TlBr2 (Pnna) by perturbation theory (r2SCAN) -> AMSET input high-frequency relative permittivity 4.3
ordered Mg0.4Hg0.2Zn0.4Se (Cmc21), temperature: 600, bands: hse06, carriers: holes, doping: 19 by perturbation theory (r2SCAN) -> AMSET input high-frequency relative permittivity 5.9
ilmenite-type CuVO3 (R-3) by perturbation theory (r2SCAN) -> AMSET input high-frequency relative permittivity 17.6
SnPb3Te4 (R-3m), temperature: 600, bands: hse06, carriers: holes, doping: 19 by perturbation theory (r2SCAN) -> AMSET input high-frequency relative permittivity 27.7
Sc2SeS2 (C2/m), temperature: 300, bands: hse06, carriers: holes, doping: 19 by perturbation theory (r2SCAN) -> AMSET input high-frequency relative permittivity 7.8
SnPbO3 (R-3) by perturbation theory (r2SCAN) -> AMSET input high-frequency relative permittivity 5.8
In5CsS8 (C2/m) by perturbation theory (r2SCAN) -> AMSET input high-frequency relative permittivity 6.4
zinc blende Ge0.5Si0.5 (F-43m) by perturbation theory (r2SCAN) -> AMSET input high-frequency relative permittivity 13.0
ordered BeSnAs0.5P1.5 (C2) by perturbation theory (r2SCAN) -> AMSET input high-frequency relative permittivity 10.2
Zn3InAlO6 (R3m) by perturbation theory (r2SCAN) -> AMSET input high-frequency relative permittivity 3.9
NbTl3Se4 (I-43m) by perturbation theory (r2SCAN) -> AMSET input high-frequency relative permittivity 7.7
cubic spinel Ga2ZnO4 by perturbation theory (r2SCAN) -> AMSET input high-frequency relative permittivity 3.8
scheelite WSrO4 (I41/a) by perturbation theory (r2SCAN) -> AMSET input high-frequency relative permittivity 3.3
BeCd4S5 (I-4) by perturbation theory (r2SCAN) -> AMSET input high-frequency relative permittivity 5.4
stannite SnBeCu2S4 by perturbation theory (r2SCAN) -> AMSET input high-frequency relative permittivity 8.9
AgInTeSe (I212121) by perturbation theory (r2SCAN) -> AMSET input high-frequency relative permittivity 9.1
CaBiO3 (R3) by perturbation theory (r2SCAN) -> AMSET input high-frequency relative permittivity 4.7
CdCu2SiSeS3 (Pmn21), temperature: 600, bands: hse06, carriers: electrons, doping: 19 by perturbation theory (r2SCAN) -> AMSET input high-frequency relative permittivity 7.1
BiSrO2I (Cmcm) by perturbation theory (r2SCAN) -> AMSET input high-frequency relative permittivity 4.6
stannite Cu2ZnSiTe4 (I-42m) by perturbation theory (r2SCAN) -> AMSET input high-frequency relative permittivity 11.1
CsSb2S4 (P-1) by perturbation theory (r2SCAN) -> AMSET input high-frequency relative permittivity 6.9
Ga2SiTe (I-42d) by perturbation theory (r2SCAN) -> AMSET input high-frequency relative permittivity 12.3
Al2GaN3 (Cmc21), temperature: 600, bands: hse06, carriers: holes, doping: 19 by perturbation theory (r2SCAN) -> AMSET input high-frequency relative permittivity 4.6
LiInTeS (I212121) by perturbation theory (r2SCAN) -> AMSET input high-frequency relative permittivity 5.8